Calculated properties

PBE run on WMoO6 [P4mm] finished: atomic volume = 14.4 Å3/atom